compound  symmetry  system  method  remark  result
Ga3AlP3As (11-20)  R3m, No. 160  5.8-Å-thick slab  PBEsol  -  mean nearest-neighbour distance 2.351 Å; z_max − z_min of the slab's atomic positions 4.535 Å; separation of the closest pair of atoms 2.316 Å
KHg2  Imma  (110) surface, 8.6 Å film  r2SCAN  -  mean nearest-neighbour distance 3.204 Å; z_max − z_min of the slab's atomic positions 7.957 Å; separation of the closest pair of atoms 3.025 Å
fluorite-type strontium difluoride (110)  -  16.3-Å-thick slab  r2SCAN  -  mean nearest-neighbour distance 2.473 Å; z_max − z_min of the slab's atomic positions 14.33 Å; separation of the closest pair of atoms 2.411 Å
ScVSi4  -  slab cut parallel to the (110) plane, approximately 8 Å thick, indexed in the ordered unit cell, with La on the outermost Sc sites  PBEsol  doubtful: the cells may differ in a second way, such as a distortion that only some of them made, so their differences needn't come from the stated change  mean nearest-neighbour distance 2.473 Å; thickness d from the bottommost to the topmost atom 7.541 Å; distance from a substituted site to the nearest host atom in the film 2.928 Å
MgZnO2 (110)  P4/mmm, No. 123  6.3-Å-thick slab  LDA  -  mean nearest-neighbour distance 2.084 Å; z_max − z_min of the slab's atomic positions 4.286 Å; separation of the closest pair of atoms 2.067 Å
MoPb2 (0001)  P6222, No. 180  12.6-Å-thick slab  PBEsol  doubtful: the cell's symmetry or starting geometry may have kept it from a lower structure  mean nearest-neighbour distance 2.851 Å; z_max − z_min of the slab's atomic positions 10.52 Å; separation of the closest pair of atoms 2.701 Å
CsTlClI (110)  P4mm, No. 99  3.5-Å-thick slab  PBE  -  mean nearest-neighbour distance 3.181 Å; z_max − z_min of the slab's atomic positions 0.000 Å; separation of the closest pair of atoms 2.806 Å
GaAlB2N4 (11-20)  P3m1, No. 156  7.2-Å-thick slab  PBE  -  mean nearest-neighbour distance 1.604 Å; z_max − z_min of the slab's atomic positions 6.116 Å; separation of the closest pair of atoms 1.433 Å
3R-MoSSe  R3m  sheet, 3 layers  PBE+D3(BJ)  -  mean nearest-neighbour distance 2.445 Å; thickness d from the bottommost to the topmost atom 15.57 Å; avg. interlayer spacing 6.164 Å
marcasite-type cobalt ditelluride (001)  -  3.9-Å-thick slab  PBE  -  mean nearest-neighbour distance 2.403 Å; z_max − z_min of the slab's atomic positions 2.223 Å; separation of the closest pair of atoms 2.403 Å
L1₁-ordered PtCu (10-10)  -  3.9-Å-thick slab  PBE  -  mean nearest-neighbour distance 2.565 Å; z_max − z_min of the slab's atomic positions 2.528 Å; separation of the closest pair of atoms 2.548 Å
CdZnSe2 (11-20)  R3m, No. 160  6.2-Å-thick slab  PBEsol  -  mean nearest-neighbour distance 2.449 Å; z_max − z_min of the slab's atomic positions 4.636 Å; separation of the closest pair of atoms 2.381 Å
zinc-blende CuCl  F-43m  (110) surface, 5.7 Å film  PBE  -  mean nearest-neighbour distance 2.271 Å; z_max − z_min of the slab's atomic positions 4.356 Å; separation of the closest pair of atoms 2.245 Å
GaAlAsSb (11-20)  R3m, No. 160  4.2-Å-thick slab  PBEsol  -  mean nearest-neighbour distance 2.461 Å; z_max − z_min of the slab's atomic positions 2.891 Å; separation of the closest pair of atoms 2.407 Å
CaCd2P2 (11-20)  P-3m1, No. 164  6.5-Å-thick slab  r2SCAN  -  mean nearest-neighbour distance 2.659 Å; z_max − z_min of the slab's atomic positions 4.583 Å; separation of the closest pair of atoms 2.592 Å
Bi2O2Se (bismuth oxyselenide)  I4/mmm, No. 139  (101) surface plane, 7.4-Å-thick slab  PBEsol  -  mean nearest-neighbour distance 2.309 Å; z_max − z_min of the slab's atomic positions 5.791 Å; separation of the closest pair of atoms 2.152 Å
theta-Al2Cu (100)  -  5.9-Å-thick slab  LDA  -  mean nearest-neighbour distance 2.455 Å; z_max − z_min of the slab's atomic positions 4.741 Å; separation of the closest pair of atoms 2.373 Å
TiO2  Pnma  (010) surface, 7.5 Å film  PBE  -  mean nearest-neighbour distance 1.826 Å; z_max − z_min of the slab's atomic positions 6.081 Å; separation of the closest pair of atoms 1.820 Å
phi-AgIn2  I4/mcm  (101) surface, 6.7 Å film  PBE  -  mean nearest-neighbour distance 2.888 Å; z_max − z_min of the slab's atomic positions 5.325 Å; separation of the closest pair of atoms 2.861 Å
Cd2SnO4 (dicadmium stannate)  Pbam, No. 55  (010) surface plane, 14.9-Å-thick slab  PBEsol  -  mean nearest-neighbour distance 2.112 Å; z_max − z_min of the slab's atomic positions 13.63 Å; separation of the closest pair of atoms 2.048 Å
HfO2  -  (100) film, about 8 Å thick, with S for the outermost O  PBEsol  -  mean nearest-neighbour distance 2.107 Å; thickness d from the bottommost to the topmost atom 8.269 Å; distance from a substituted site to the nearest host atom in the film 2.399 Å
WGeSi  I4mm  (100) surface, 6.5 Å film  PBEsol  -  mean nearest-neighbour distance 2.574 Å; z_max − z_min of the slab's atomic positions 5.120 Å; separation of the closest pair of atoms 2.523 Å
AlAs (aluminium arsenide)  -  slab cut parallel to the (001) plane, ≈8 Å thick, Al → B substitution at the outermost Al sites  PBEsol  -  mean nearest-neighbour distance 2.303 Å; thickness d from the bottommost to the topmost atom 4.954 Å; distance from a substituted site to the nearest host atom in the film 2.128 Å
CoFe  Cmmm  (010) surface, 4.0 Å film  PBE  -  mean nearest-neighbour distance 2.387 Å; z_max − z_min of the slab's atomic positions 2.043 Å; separation of the closest pair of atoms 2.325 Å